DFT results

We ran transition-state theory on HSE06-D3(BJ)//r²SCAN+rVV10 on MoO2Cl2 adsorbed on a full inhibitor layer of pivalic acid (bound by tBuCOOH + OH* → C5H9O2* + H2O; 2.8 per nm²) on amorphous SiO2 with 4.1 OH per nm² (1.45 nm² cell, gas at 10 Pa) (remark: not checked against measurements; one patch of a glass that a learned potential made; the slab has a lower form; with estimated vibrations) and found that its log10 of the equilibrium fractional coverage by the intact molecule at 400 °C, ignoring reactions is -8.4.